Simulation summary

[GGA-PBEsol] Ag3Cu3Pt2 (space group Fmmm, orthorhombic) (remark: doubtful: the cell and its end members may not have kept one structure): formation energy referenced to the Pm-3m phases of PtCu3 and PtAg3 = 71.80 meV per atom
[r2SCAN+SOC] Al4IrYSi2 (space group P4/mmm, tetragonal): E_f = -0.61 eV/atom
[TPSS] AlPN2 (space group P-4m2): DOS near EF (about ±0.2 eV) = 0.232 states/eV per atom
[PET-OMAD-S (machine-learned potential)] Y2ScRh3Ni3In3 (space group Imm2), -0.5% biaxial strain in the (010) plane: lowest zone-centre optic mode frequency (negative when imaginary) = 61.97 cm⁻¹
[SOGGA] Rh2Zn4GeSi (space group P-6m2): volume = 14.5 Å3/atom
[PET-OMat-S (machine-learned potential)] In2NiCo2 (space group R3m, rhombohedral): elastic stiffness coefficient c44 = 25.25 GPa, Poisson's ratio (Voigt–Reuss–Hill average) = 0.391, longitudinal wave speed cL in a polycrystal = 4.074 km s⁻¹, polycrystalline transverse sound velocity = 1.723 km s⁻¹, θD from elastic constants = 235.9 K
[MS-B86bl] NiB2 (space group Pmmn): E_f = 0.04 eV/atom
[rVV10] Ge2P2Te5 (space group P-3m1, trigonal): elastic stiffness coefficient c33 = 48.76 GPa, elastic stiffness coefficient c44 = 32.04 GPa, Poisson's ratio (Voigt–Reuss–Hill average) = 0.231